DFT results

Compound, Space group, System, Functional, Remark, Result
inward diffusion of F at the Co/Si-terminated CoSi2(110) surface, -, "the most weakly bound atom of an adsorbed layer of 4.9 F atoms/nm² (4 per cell), with the others left on the surface, from its most stable site up to 2.15 Å deep to that 2.15 to 4.3 Å deep", BEEF-vdW on rescaled rev-vdW-DF2 geometries, "not checked against measurements; metastable, as a structure with a displaced host atom lies over 1 eV lower", "effective barrier for the overall process, ZPE not included 0.51 eV"
rutile (titanium dioxide), -, "Al on the Ti site, net spin 2 μB at charge +1 and 1 μB at charge 0", DFT-HSE06, depends on the cell's size; the host also self-traps holes; such energies were too low in their lab check, vertical photoionisation energy for hole release from charge state +1 1.75 eV
gallium nitride (GaN), -, "Cd on the Ga site adjacent to Fe on the Ga site, charge -1, spin 5/2, about Cs symmetry, nucleus: Ga with 4 N at 1.94 to 1.95 Å, 3.17 Å from the atom with the most spin, mean of 2 alike, the higher in isotropic coupling's size of 2 such", DD-PBE0 on HSE06 geometries, -, CQ(⁶⁹Ga) 1.35 MHz; Voronoi atomic spin population ρ 0.009 electrons
orthorhombic Pca2_1 HfO₂:Mg (3.12% of cation sites) with compensating vacancies on 1.56% and additional uncompensated vacancies on 1.56% of the O sites, -, "stress-free, one quasi-random Hf31MgO62 cell, uniform polarization reversal with oxygen crossing the cation planes, through Pbcm", r2SCAN+rVV10, this method missed its lab check; real films switch at far lower fields, "Ec,int from the path's maximum slope, forward direction 17.0 MV/cm; backward-switching intrinsic Ec, from the steepest gradient of the energy–polarization path 16.8 MV/cm"
C, Fd-3m, "Mg on C's site next to interstitial H, net spin 2 μB at charge +1 and 1 μB at charge 0", DFT-HSE06, such energies were too low in their lab check, vertical emission energy for radiative electron capture at charge state +1 3.95 eV; vertical photoionisation energy for electron release from charge state 0 4.30 eV; vertical emission energy for radiative hole capture at charge state 0 0.99 eV; vertical photoionisation energy for hole release from charge state +1 1.35 eV
"Si(100)-(2×1), with one H on each dimer atom", -, "band of the bend of SiH bonded to three Si (2 modes per cell) at the reacting site before the step Si-H* + SiPh(OMe)3 → Si-SiPh(OMe)2* + MeOH, 1.2 nm² cell", r2SCAN+rVV10, not checked against measurements, surface-normal component of the infrared intensity per cell 0.2 km/mol
(011̄2) CrF₃ at the fivefold site, -, "reaction Cr(CH3)* + 2 F* → Cr vacancy + CrF2(CH3)(g) at a top Cr atom (originally bonded to 5 F), 1.27 nm² cell", r2SCAN+rVV10, not checked against measurements; includes a rearrangement of the surface, ΔE_des of the etch product 5.63 eV
Cl loss from TaCl₅* to give TaCl₄* and Cl* on the Al-terminated (110) facet of Al₃Ta already carrying 4.3 I adatoms per nm², -, 1.4 nm² cell, harmonic transition-state theory on rev-vdW-DF2, this method missed its lab check on clean surfaces' barriers; any barrier to entering the layer is left out, "log10 of the reactive uptake coefficient at 300 °C, excluding site blocking by the layer -3.3"
cubic cobalt (Co), "Fm3̄m, No. 225", "freestanding 2.94-nm-thick (100)-oriented thin film, 17 atomic layers, 300 K, current along [001]", RPBE on rescaled PBEsol geometries, not checked against measurements; a lower magnetic state may have been missed, width-normalized ballistic conductance at ΔEF = -0.2 eV 51.7 G₀/nm; width-normalized ballistic conductance at ΔEF = -0.1 eV 53.8 G₀/nm; width-normalized ballistic conductance at ΔEF = +0.1 eV 57.5 G₀/nm; width-normalized ballistic conductance at ΔEF = +0.2 eV 55.8 G₀/nm
wurtzite AlN, P63mc, "Ru on Al's site, charge 0, spin 1/2, about C1 symmetry, nucleus: Ru with 4 N at 2.01 to 2.10 Å, part of the defect and with the most spin", PBEsol on HSE06 geometries, "transition-metal guests' couplings missed their lab check; the orbital term is left out, and may be large", one third of the trace of the ¹⁰¹Ru hyperfine tensor 28.5 MHz; axial component b of the ¹⁰¹Ru hyperfine tensor (A∥ = A_iso + 2b) 29.2 MHz
Ge vacancy defect near the (001) Ge/GeO₂ interface, -, "0.1 Å into the amorphous GeO2 from interface 2, at a site bonded to 1 Ge + 3 O", HISS, one site in one model; the defect moves or rebonds away from this site; includes a wider rearrangement of the stack; the same calculation in HSE06 missed its lab check, effective correlation energy U_eff at charge state -1 -1.69 eV
"F atom transfer from adsorbed AlFI to the Al-terminated Ni₂Al₃(101̄1) surface, leaving AlI*", -, -, RPBE//rev-vdW-DF2, -, "ETS − EIS, with the adsorbed reactant as initial state 0.29 eV"
zinc oxide (ZnO), -, "N on the O site adjacent to S on the O site, charge -1, C1 symmetry, local vibrational mode: the 2nd highest of 4", DFT-r2SCAN, "its lab check passed, but had no case like this", change in harmonic vibrational frequency on ¹⁵N labelling of the ¹⁴N atom of the defect -17.5 cm^-1
a-InGaZnO₄ obtained at a quenching rate of 3 K ps⁻¹, -, "O atom (bonded to 2 Ga and 1 Zn; 2.67 Å from the defect) at an O vacancy with one H 2.2 Å away (charge -1; as H on metal; the missing O was bonded to 2 Ga and 1 Zn; the metals nearest to the vacant site are Ga at 1.6 Å, Ga at 1.6 Å, Zn at 2.1 Å, Ga at 3.2 Å and Zn at 3.4 Å)", LAK on r2SCAN geometries, "such values missed their lab check; a learned potential made the glass; metals trap two of the electrons, and in HSE06 such forms are almost never as stable as charge +1", ¹⁷O QCC (C_Q) 4.98 MHz
reaction Ni(iPr-dad)2* → Ni(iPr-dad)* + iPr-dad* on Ni/Si-terminated NiSi(111) precovered with 3.9 I per nm², -, "1.54 nm² cell, iPr-dad: 1,4-diisopropyl-1,4-diazabutadiene", harmonic transition-state theory on r2SCAN+rVV10//rev-vdW-DF2, "the same calculation in rev-vdW-DF2 missed its lab check on clean surfaces' barriers; a lower path may have been missed; any barrier to entering the layer is left out; may be too fast, as any rise to the separated fragments isn't counted", "log10 of the reactive uptake coefficient at 300 °C, excluding site blocking by the layer -1.2"
a bilayer of GaSe-type GaInS2 (S-Ga-In-S from the bottom) on ZrS2 in AbC AbbA stacking, -, "sites lettered from the bottom, anions in capitals, strained to a common lattice", optB86b-vdW, not checked against measurements, interlayer spacing d (between the facing atomic planes) 2.964 Å; electrostatic potential difference (vacuum above minus vacuum below) -360.8 mV; wavenumber of the rigid-layer shear mode 19.3 cm^-1; wavenumber of the rigid-layer breathing mode 34.2 cm^-1